Simulation summary

- the reaction Ru(cymene)(chd)* → Ru(cyclo[CH2CHCHCHCHCH])(cymene)* + H* on Ru(0001), chd: 1,3-cyclohexadiene, cymene: p-cymene: harmonic transition-state theory on optB88-vdW//rev-vdW-DF2 (remark: the same calculation in rev-vdW-DF2 missed its lab check on barriers) log10 of the forward rate constant in s⁻¹ (200 °C) 6.3, log10 of the forward rate constant in s⁻¹ (300 °C) 7.5, log10 of the forward rate constant in s⁻¹ (400 °C) 8.4, log10 of the backward rate constant in s⁻¹ (300 °C, per site at unit coverages) -13.9, log10 of the reaction probability per collision from the gas (300 °C) 0.0
- reaction C6H6* → cyclo[CCHCHCHCHCH]* + H* on Si-terminated C49-TiSi2(021) (axes a < c < b): harmonic transition-state theory on rev-vdW-DF2 (remark: this method missed its lab check on barriers) log10 of the forward rate constant in s⁻¹ (200 °C) 1.9, log10 of the forward rate constant in s⁻¹ (300 °C) 3.7, log10 of the forward rate constant in s⁻¹ (400 °C) 5.0, log10 of the backward rate constant in s⁻¹ (300 °C, per site at unit coverages) 0.4, log10 of the reaction probability per collision from the gas (300 °C) -7.6
- elementary step CH₂N* + * → CH₂* + N* on Ir(111): harmonic transition-state theory on RPBE//rev-vdW-DF2 log10 of the forward rate constant in s⁻¹ (200 °C) -2.5, log10 of the forward rate constant in s⁻¹ (300 °C) 0.3, log10 of the forward rate constant in s⁻¹ (400 °C) 2.3, log10 of the backward rate constant in s⁻¹ (300 °C, per site at unit coverages) 0.6
- the reaction CH3C(CH3)N* + O* → CH3C(CH2)N* + OH* on Co(0001): harmonic transition-state theory on RPBE//rev-vdW-DF2 log10 of the forward rate constant in s⁻¹ (200 °C, per site at unit coverages) 2.9, log10 of the forward rate constant in s⁻¹ (300 °C, per site at unit coverages) 4.6, log10 of the forward rate constant in s⁻¹ (400 °C, per site at unit coverages) 5.8, log10 of the backward rate constant in s⁻¹ (300 °C, per site at unit coverages) 9.0
- reaction Mo(PhEt)2* + O* → Mo(PhEt)* + cyclo[C(CH2CH3)CHCH(O)CHCHCH]* on Mo(111), PhEt: ethylbenzene: harmonic transition-state theory on r2SCAN+rVV10//rev-vdW-DF2 (remark: the same calculation in rev-vdW-DF2 missed its lab check on barriers; only an estimate, as no saddle converged) log10 of the forward rate constant in s⁻¹ (200 °C, per site at unit coverages) 13.0, log10 of the forward rate constant in s⁻¹ (300 °C, per site at unit coverages) 13.1, log10 of the forward rate constant in s⁻¹ (400 °C, per site at unit coverages) 13.1, log10 of the backward rate constant in s⁻¹ (300 °C, per site at unit coverages) -11.4
- reaction iPr-dad* → 2 CH3CH(CH3)NCH* on Al/Co-terminated CoAl(110), iPr-dad: 1,4-diisopropyl-1,4-diazabutadiene: harmonic transition-state theory on RPBE//rev-vdW-DF2 log10 of the forward rate constant in s⁻¹ (200 °C) 9.8, log10 of the forward rate constant in s⁻¹ (300 °C) 10.4, log10 of the forward rate constant in s⁻¹ (400 °C) 10.9, log10 of the backward rate constant in s⁻¹ (300 °C, per site at unit coverages) 3.0, log10 of the reaction probability per collision from the gas (300 °C) -1.8
- RhO* + * → Rh* + O* on Rh(211), with * a surface site: harmonic transition-state theory on optB88-vdW//rev-vdW-DF2 (remark: the same calculation in rev-vdW-DF2 missed its lab check on barriers) log10 of the forward rate constant in s⁻¹ (200 °C) 6.4, log10 of the forward rate constant in s⁻¹ (300 °C) 7.5, log10 of the forward rate constant in s⁻¹ (400 °C) 8.3, log10 of the backward rate constant in s⁻¹ (300 °C, per site at unit coverages) 8.4
- the reaction (CH3)3CNH2* → (CH3)3CNH* + H* on Si-terminated tetragonal MoSi2(112): harmonic transition-state theory on optB88-vdW//rev-vdW-DF2 (remark: the same calculation in rev-vdW-DF2 missed its lab check on barriers) log10 of the forward rate constant in s⁻¹ (200 °C) 4.3, log10 of the forward rate constant in s⁻¹ (300 °C) 5.8, log10 of the forward rate constant in s⁻¹ (400 °C) 6.9, log10 of the backward rate constant in s⁻¹ (300 °C, per site at unit coverages) 0.5, log10 of the reaction probability per collision from the gas (300 °C) -0.2
- Rh(CH₃)(CO)₂* → Rh(CO)₂* + CH₃* on Al/Rh-terminated RhAl(110): harmonic transition-state theory on RPBE//rev-vdW-DF2 log10 of the forward rate constant in s⁻¹ (200 °C) 5.9, log10 of the forward rate constant in s⁻¹ (300 °C) 7.0, log10 of the forward rate constant in s⁻¹ (400 °C) 7.7, log10 of the backward rate constant in s⁻¹ (300 °C, per site at unit coverages) 4.5
- elementary step SiClCH₃* → SiCH₃* + Cl* at the Co/Si-terminated (100) surface of CoSi: harmonic transition-state theory on r2SCAN+rVV10//rev-vdW-DF2 (remark: the same calculation in rev-vdW-DF2 missed its lab check on barriers; the slab's lower magnetic state isn't used) log10 of the forward rate constant in s⁻¹ (200 °C) 10.8, log10 of the forward rate constant in s⁻¹ (300 °C) 11.1, log10 of the forward rate constant in s⁻¹ (400 °C) 11.4, log10 of the backward rate constant in s⁻¹ (300 °C, per site at unit coverages) 11.5
- the reaction Ti(CH3)* → Ti(CH2)* + H* on Al-terminated Al3Ti(110): harmonic transition-state theory on rev-vdW-DF2 (remark: this method missed its lab check on barriers; the barrier may be too low, as DFT didn't follow the whole path) log10 of the forward rate constant in s⁻¹ (200 °C) 5.8, log10 of the forward rate constant in s⁻¹ (300 °C) 7.0, log10 of the forward rate constant in s⁻¹ (400 °C) 7.8
- SiCl₃CH₂CHCH₂(ads) → SiCl₂CH₂CHCH₂(ads) + Cl(ads) on Si-terminated NiSi₂(111): harmonic transition-state theory on optB88-vdW//rev-vdW-DF2 (remark: the same calculation in rev-vdW-DF2 missed its lab check on barriers) log10 of the forward rate constant in s⁻¹ (200 °C) 1.8, log10 of the forward rate constant in s⁻¹ (300 °C) 3.6, log10 of the forward rate constant in s⁻¹ (400 °C) 4.9, log10 of the backward rate constant in s⁻¹ (300 °C, per site at unit coverages) -3.8, log10 of the reaction probability per collision from the gas (300 °C) -5.0
- step in which adsorbed Al(CH₃)₃ and adsorbed RuCl₄ react to give adsorbed Al(CH₃)₃Cl and adsorbed RuCl₃ on Al-terminated RuAl(100): harmonic transition-state theory on r2SCAN+rVV10//rev-vdW-DF2 (remark: the same calculation in rev-vdW-DF2 missed its lab check on barriers; close to its periodic image, so may depend on the cell's size; further bonds break past the saddle) log10 of the forward rate constant in s⁻¹ (200 °C, per site at unit coverages) 6.4, log10 of the forward rate constant in s⁻¹ (300 °C, per site at unit coverages) 7.3, log10 of the forward rate constant in s⁻¹ (400 °C, per site at unit coverages) 8.0
- reaction Rh(acac)3* + H* → Rh(acac)2* + Hacac* on Si-terminated MnP-type RhSi(011) (axes b < a < c), Hacac: acetylacetone (enol), acac: acetylacetonate: harmonic transition-state theory on rev-vdW-DF2 (remark: this method missed its lab check on barriers; the path may rise further; only an estimate, as no saddle converged) log10 of the forward rate constant in s⁻¹ (200 °C, per site at unit coverages) 3.5, log10 of the forward rate constant in s⁻¹ (300 °C, per site at unit coverages) 5.4, log10 of the forward rate constant in s⁻¹ (400 °C, per site at unit coverages) 6.7, log10 of the backward rate constant in s⁻¹ (300 °C, per site at unit coverages) -20.5
- NO* + * → N* + O* on Cu(111), with * a surface site: harmonic transition-state theory on RPBE//rev-vdW-DF2 log10 of the forward rate constant in s⁻¹ (200 °C) -6.8, log10 of the forward rate constant in s⁻¹ (300 °C) -3.5, log10 of the forward rate constant in s⁻¹ (400 °C) -1.1, log10 of the backward rate constant in s⁻¹ (300 °C, per site at unit coverages) -0.8
- the reaction CH3I* → CH3* + I* on Al/Ni-terminated NiAl(110): harmonic transition-state theory on optB88-vdW//rev-vdW-DF2 (remark: the same calculation in rev-vdW-DF2 missed its lab check on barriers) log10 of the forward rate constant in s⁻¹ (200 °C) 8.8, log10 of the forward rate constant in s⁻¹ (300 °C) 9.7, log10 of the forward rate constant in s⁻¹ (400 °C) 10.3, log10 of the backward rate constant in s⁻¹ (300 °C, per site at unit coverages) 2.5, log10 of the reaction probability per collision from the gas (300 °C) -1.2
- the reaction AlCl2* → AlCl* + Cl* on Al-terminated γ-TiAl(110): harmonic transition-state theory on rev-vdW-DF2 (remark: this method missed its lab check on barriers) log10 of the forward rate constant in s⁻¹ (200 °C) 9.2, log10 of the forward rate constant in s⁻¹ (300 °C) 9.8, log10 of the forward rate constant in s⁻¹ (400 °C) 10.2, log10 of the backward rate constant in s⁻¹ (300 °C, per site at unit coverages) 11.6
- the reaction CH3CHO* → CH3CO* + H* on Ru/Si-terminated CsCl-type RuSi(110): harmonic transition-state theory on rev-vdW-DF2 (remark: this method missed its lab check on barriers) log10 of the forward rate constant in s⁻¹ (200 °C) 10.8, log10 of the forward rate constant in s⁻¹ (300 °C) 11.3, log10 of the forward rate constant in s⁻¹ (400 °C) 11.6, log10 of the backward rate constant in s⁻¹ (300 °C, per site at unit coverages) 7.7, log10 of the reaction probability per collision from the gas (300 °C) -0.8
- the reaction CO2* → CO* + O* on Si-terminated Mo3Si(110): harmonic transition-state theory on optB88-vdW//rev-vdW-DF2 (remark: the same calculation in rev-vdW-DF2 missed its lab check on barriers) log10 of the forward rate constant in s⁻¹ (200 °C) 10.7, log10 of the forward rate constant in s⁻¹ (300 °C) 11.3, log10 of the forward rate constant in s⁻¹ (400 °C) 11.7, log10 of the backward rate constant in s⁻¹ (300 °C, per site at unit coverages) -0.5, log10 of the reaction probability per collision from the gas (300 °C) -1.5
- formation of SiI* and Me-amd* from SiIN(C(CH₃)(NCH₃))(CH₃)* on the Si-terminated (011) facet of IrSi (indexed with b < a < c), Me-amd: N,N'-dimethylacetamidinate: harmonic transition-state theory on RPBE//rev-vdW-DF2 log10 of the forward rate constant in s⁻¹ (200 °C) 3.9, log10 of the forward rate constant in s⁻¹ (300 °C) 5.5, log10 of the forward rate constant in s⁻¹ (400 °C) 6.7
- transformation of surface-bound MoO(NH)(OH) into surface-bound MoO(H₂O)N on the Mo/N-terminated (001) facet of β-phase Mo₂N: harmonic transition-state theory on RPBE//rev-vdW-DF2 log10 of the forward rate constant in s⁻¹ (200 °C) -0.6, log10 of the forward rate constant in s⁻¹ (300 °C) 1.9, log10 of the forward rate constant in s⁻¹ (400 °C) 3.6, log10 of the backward rate constant in s⁻¹ (300 °C) 9.6
- the reaction SiF2CH3* → SiFCH3* + F* on Ni/Si-terminated NiSi(111): harmonic transition-state theory on optB88-vdW//rev-vdW-DF2 (remark: the same calculation in rev-vdW-DF2 missed its lab check on barriers) log10 of the forward rate constant in s⁻¹ (200 °C) 5.2, log10 of the forward rate constant in s⁻¹ (300 °C) 6.5, log10 of the forward rate constant in s⁻¹ (400 °C) 7.3, log10 of the backward rate constant in s⁻¹ (300 °C, per site at unit coverages) 4.3
- reaction Al(Cp)* → Al* + (Cp)* on Al-terminated θ-CuAl2(001) precovered with 10.9 Al per nm², supercell area of 1.46 nm²: harmonic transition-state theory on r2SCAN+rVV10//rev-vdW-DF2 (remark: the same calculation in rev-vdW-DF2 missed its lab check on clean surfaces' barriers; the surface itself rearranges) log10 of the forward rate constant in s⁻¹ (200 °C) 4.2, log10 of the forward rate constant in s⁻¹ (300 °C) 5.6, log10 of the forward rate constant in s⁻¹ (400 °C) 6.5